1. scandium trialuminide [Pm$\bar{3}$m], Ar interstitial defect, kick-out configuration with Ar on the Al site, P_Ar = 1 bar, in the absence of compound formation: RPBE on rescaled r2SCAN geometries (remark: not checked against measurements; the small cell strains the interstitial, raising its energy) base-10 logarithm of the solid solubility of argon at 100 °C in atoms per matrix atom -111.1, base-10 logarithm of the solid solubility of argon at 400 °C in atoms per matrix atom -64.2, base-10 logarithm of the solid solubility of argon at 800 °C in atoms per matrix atom -42.4
2. molybdenum [Im$\bar{3}$m], vacancy-trapped argon, p(Ar) = 1 bar, vacancies in thermal equilibrium, compound formation neglected: PBEsol on rescaled r2SCAN geometries (remark: not checked against measurements) base-10 logarithm of the solid solubility of argon at 100 °C in atoms per matrix atom -111.2, base-10 logarithm of the solid solubility of argon at 400 °C in atoms per matrix atom -64.4, base-10 logarithm of the solid solubility of argon at 800 °C in atoms per matrix atom -42.6
3. rhodium metal [Fm$\bar{3}$m], Ar interstitial defect, in equilibrium with argon at 1 bar, assuming no compound precipitates: r2SCAN+rVV10 on rescaled r2SCAN geometries (remark: not checked against measurements; the small cell strains the interstitial, raising its energy) base-10 logarithm of the solid solubility of argon at 100 °C in atoms per matrix atom -176.0, base-10 logarithm of the solid solubility of argon at 400 °C in atoms per matrix atom -100.7, base-10 logarithm of the solid solubility of argon at 800 °C in atoms per matrix atom -65.8